DFT results

## Ba₂NiNbO₆ in Fm3̄m, no. 225
r2SCAN+U results
remark: the magnetic order is undecided
magnetic moment per atom: 0.10 Bohr magnetons per atom

## Lu₂Ni₂Sn in P4/mbm, no. 127
r2SCAN results
B0: 103 GPa

## Hf₂V₃Ru in P6₃/mmc, no. 194
r2SCAN results
ΔEf: -0.32 eV per atom

## Li2BaSnS4 in I-42m
PBE results
V/N: 24.3 A^3/atom

## YZnPO in R-3m
r2SCAN+rVV10 results
V/N: 16.3 A^3/atom

## nickel oxide (NiO) in Fm3̄m, no. 225, double counting: following, kelvin: 600
PBEsol+DMFT at 600 K, paramagnetic results
PM-phase electronic gap within DMFT: 4.3 eV
DMFT long-time local moment along one axis in the paramagnetic state, maximum over sites: 1.9 μ_B
maximum root-mean-square z component of the instantaneous local moment in DMFT: 1.91 μ_B
experiment: NiO (rock salt, Fm-3m): band gap = 3.7 eV

## Cr₂SbO₃(BO₃) in R3, no. 146
HSE06 results
calculated min. direct gap: 4.51 eV

## L10 MnIr in P4/mmm
r2SCAN results
largest atomic magnetic moment: 3.42 μ_B
net magnetization: 0.00 T
magnitude of the spin polarisation of the Fermi-level density of states: 0.0 %
min(E_non-FM) − EFM: -184 meV per magnetic atom

## Mg3NF3 in Pm-3m
r2SCAN results
magnetic moment per atom: 0.00 Bohr magnetons per atom

## NiTa₂SeS₄ in Cmcm, no. 63
r2SCAN+rVV10 results
ΔEf: -1.02 eV per atom

## Cs₅Nb₂S₄Cl₉ in Immm, no. 71
r2SCAN+rVV10 results
modulus of rigidity (G): 9 GPa
Young's modulus: 23 GPa

## MgCd₂PI₃ in Pm, no. 6
r2SCAN+rVV10 results
V/N: 35.1 A^3/atom

## Fe5V3O12 in C2, element: V
PBEsol+U+V results
average linear-response Hubbard U: 6.22 eV
average metal–ligand intersite Hubbard V from linear response: 1.19 eV
d-orbital contribution to the valence band maximum from PBEsol+U+V: 46 %

## TlSe-type KInS₂
HSE06 results
calculated energy gap: 3.24 eV

## Mn₇ThO₁₂ in Im3̄, no. 204, double counting: following, kelvin: 600
PBEsol+DMFT at 600 K, paramagnetic results
calculated paramagnetic-phase band gap from dynamical mean-field theory: 0.0 eV
DMFT long-time local moment along one axis in the paramagnetic state, maximum over sites: 4.1 μ_B
maximum root-mean-square z component of the instantaneous local moment in DMFT: 4.17 μ_B

## Au₅S₂Br in Imma, no. 74
r2SCAN+rVV10 results
V/N: 26.4 A^3/atom